First-principles data

Crystal & System & Functional & d$_{min}$(O_molecule–Cu_surface) [Å] & Total Bader charge of the adsorbed molecule [e] \\
\hline
clean Cu(100) & Mo(CO)6 adsorbed, 1.01 nm² cell & r2SCAN+rVV10 & 2.89 & -0.09 \\